DFT results

With r2SCAN+rVV10, we obtain for a C atom (in C3H9Si; bonded to 3 H and Si; one of 3 alike) of the adsorbed product of the step O-H* + SiMe3(NMe2) → O-SiMe3* + HNMe2 on OH/H-terminated AlN(101̄0) (one OH on each top-layer Al, one H on each top-layer N) (coverage 1.08 × 10¹⁴ cm⁻²) (remark: the surface is metastable, as it has a lower form; the product may have lower forms) a r(C-H) of 1.09 Å, a r(C-Si) of 1.87 Å and a vertical position with respect to the top non-H surface atom prior to adsorption of 1.9 Å.
With r2SCAN+rVV10, we obtain for a C atom (bonded to H and 2 C, and to Si of the surface) of intact adsorbed pyridine on bare Pnma-NiSi(010) (shortest cell edge along b) (coverage 0.89 × 10¹⁴ cm⁻²) (remark: the thin slab distorts; the surface is metastable, as it has a lower form) a r(C-H) of 1.09 Å, a shortest C–C bond length of 1.40 Å, a maximum bond distance r_max(C–C) of 1.48 Å, an interatomic distance of the C-Si bond (adsorbate to substrate) of 2.15 Å and a vertical position with respect to the top non-H surface atom prior to adsorption of 2.1 Å.
Calculations on a C atom (in C4H11NSi; bonded to 3 H and C; one of 2 alike) of the adsorbed product of the step N-SiH2(NEt2)* + H → N-SiH2(NEtCHMe)* + H2 (earlier: SiH2(NEt2)2 binds at N-H and loses NEt2 as HNEt2) on β-Si₃N₄ (0001) facet functionalized with NH₂ at 6.0/nm² and NH at 6.0/nm² (coverage 0.67 × 10¹⁴ cm⁻²) with r2SCAN+rVV10 (remark: the product may have lower forms) yield a r(C-H) of 1.09 Å, a C-C bond distance of 1.52 Å and a vertical position with respect to the top non-H surface atom prior to adsorption of 3.8 Å.
Calculations on a C atom (in C8H10O2Ru; bonded to 3 H and C; one of 2 alike) of the adsorbed product of the step Ru(dmbd)(CO)3 → Ru(dmbd)(CO)2* + CO* (dmbd = 2,3-dimethylbutadiene) on Ru(0001)-(2×2) with 0.25 ML of O in hcp sites (coverage 0.99 × 10¹⁴ cm⁻²) with r2SCAN+rVV10 (remark: the product may have lower forms) yield a r(C-H) of 1.09 Å, a C-C bond distance of 1.50 Å and a vertical position with respect to the top non-H surface atom prior to adsorption of 3.0 Å.
With r2SCAN+rVV10, we obtain for a C atom (bonded to H and 2 C, and to Mo of the surface) of intact adsorbed CoCp2 on pristine molybdenum (110) substrate (coverage 0.89 × 10¹⁴ cm⁻²) (remark: partly dissociated, with a bond stretched by over 18%) a r(C-H) of 1.08 Å, a shortest C–C bond length of 1.45 Å, a maximum bond distance r_max(C–C) of 1.47 Å, an interatomic distance of the C-Mo bond (adsorbate to substrate) of 2.24 Å and a vertical position with respect to the top non-H surface atom prior to adsorption of 2.3 Å.
Calculations on a C atom (in C5H13O2Si; bonded to 2 H and 2 C) of the adsorbed product of the step O-H* + Si(nPr)(OMe)3 → O-Si(nPr)(OMe)2* + MeOH on α-cristobalite SiO₂ (101) with silanol number αOH = 4.9 nm⁻² (single silanols) (coverage 0.61 × 10¹⁴ cm⁻²) with r2SCAN+rVV10 (remark: the product may have lower forms) yield a r(C-H) of 1.09 Å, a shortest C–C bond length of 1.52 Å, a maximum bond distance r_max(C–C) of 1.54 Å and a vertical position with respect to the top non-H surface atom prior to adsorption of 1.7 Å.
With r2SCAN+rVV10, we obtain for a C atom (bonded to 3 H and C; C-C 1.50 Å) of gaseous acetylacetone (enol) (Hacac) (isolated molecule) a r(C-H) of 1.09 Å.
With r2SCAN+rVV10, we obtain for a C atom (bonded to H, 2 C and Ru; one of 9 alike) of intact adsorbed RuCp2 on Ir(111), with a quarter layer of O in fcc hollows (2×2) (coverage 0.98 per nm²) (remark: partly dissociated, with a bond stretched by over 18%) a r(C-H) of 1.08 Å, a shortest C–C bond length of 1.42 Å, a maximum bond distance r_max(C–C) of 1.43 Å, a r(C-Ru) of 2.21 Å and a vertical position with respect to the top non-H surface atom prior to adsorption of 3.6 Å.
Calculations on a C atom (bonded to H and 2 C) of intact adsorbed hexafluoroacetylacetone (enol) on bare, unpassivated (100) TiN (coverage 0.86 × 10¹⁴ cm⁻²) with r2SCAN+rVV10 (remark: at best metastable, as a reacted form is lower) yield a r(C-H) of 1.08 Å, a shortest C–C bond length of 1.37 Å, a maximum bond distance r_max(C–C) of 1.46 Å and a vertical position with respect to the top non-H surface atom prior to adsorption of 2.5 Å.
With r2SCAN+rVV10, we obtain for a C atom (bonded to H, O and C) of intact adsorbed butanal on Al₂O₃ (amorphous, 7.2 surface OH per nm²) (coverage 0.90 × 10¹⁴ cm⁻²) (remark: one small patch, and a learned potential made the glass; the surface is metastable, as it has a lower form) a r(C-H) of 1.10 Å, a r(C-O) of 1.23 Å, a C-C bond distance of 1.48 Å and a vertical position with respect to the top non-H surface atom prior to adsorption of 0.7 Å.
With r2SCAN+rVV10, we obtain for a C atom (bonded to 3 H and In; one of 2 alike) of intact adsorbed InMe3 on bare C54-TiSi2(001) (coverage 0.64 per nm²) (remark: the thin slab distorts; the surface is metastable, as it has a lower form; at best metastable, as a reacted form is lower) a r(C-H) of 1.09 Å, a r(C-In) of 2.19 Å and a vertical position with respect to the top non-H surface atom prior to adsorption of 3.5 Å.
Calculations on a C atom (bonded to 3 H and C; one of 2 alike) of gaseous 1-dimethylamino-2-methyl-2-propanol (Hdmamp) (isolated molecule) with r2SCAN+rVV10 yield a r(C-H) of 1.09 Å and a C-C bond distance of 1.52 Å.